Simulation summary

According to PBE0@PBE, the (010) face of monoclinic KO3Cl (P21/m, no. 11) (11.2-Å-thick slab) has an electron affinity χ of 0.57 eV.
At the rev-vdW-DF2 level, cubic ordered Hf0.75Zr0.25N (Pm-3m, no. 221) (remark: doubtful: it includes the strain energy of another functional's geometry) shows an E_mix (ref. HfN and ZrN, both Fm-3m) of 1.806 meV/atom.
According to PET-OMAD-S (machine-learned potential), a neutral vacancy on the Ge sublattice (next to 3 Ge and 1 Si) in trigonal Ge2SiC (P3m1, no. 156) (relative to the pure elements, supercell of 32 atoms) has a formation energy E_f of -0.62 eV.
According to r2SCAN, neutral antisite Se on the S sublattice in trigonal ordered PtS0.4Se1.6 (P-3m1, no. 164) (relative to the pure elements, supercell of 45 atoms) (remark: doubtful: it includes the strain energy of another functional's geometry) has a formation energy E_f of 0.03 eV.
At the SevenNet-0 (machine-learned potential) level, the (110) face of orthorhombic Ti2N2O (Cmc21, no. 36) (5.1-Å-thick slab) shows a γ_surf of 0.92 J m⁻².
According to PET-OMAD-S (machine-learned potential), HfZr2CN2 (Imm2) has a Hill shear modulus of 150.6 GPa and an E_VRH of 372.2 GPa.
According to r2SCAN+D3(BJ), neutral antisite Al on the Ga sublattice in orthorhombic ordered Ga0.25Al0.75As (Amm2, no. 38) (relative to the pure elements, supercell of 64 atoms) (remark: doubtful: it includes the strain energy of another functional's geometry) has a formation energy E_f of -0.34 eV.
At the GW (G₀W₀@PBE) level, monoclinic Li3Al2GaO6 (C2/m, no. 12) shows a calculated band gap of 7.47 eV.
At the r2SCAN level, the (11-20) surface of CoNi (P-6m2) (6.1 Å film) shows a DOS near E_F (about ±0.2 eV) of 0.976 states/eV per atom, a spin polarisation of the electronic states near the Fermi level of -73.41 % and a largest atomic spin magnetic moment of 2.108 μ_B.
At the PW91 level, a Sn dopant on a P site in trigonal Al4PAs2Sb (P3m1, no. 156) (sublattice concentration 1/4) shows a calculated largest energy gap near the Fermi level of 0.541 eV and a calculated energy separation between the highest filled and lowest empty states of 0.000 eV.
According to PBE, hexagonal YGa3 (P63/mmc, no. 194) (remark: doubtful) has a DOS near E_F (about ±0.2 eV) of 0.236 states/eV per atom.
At the PBE level, Ta2WPtSi4 (Pm) shows a volume per atom of 15.2 Å³/atom.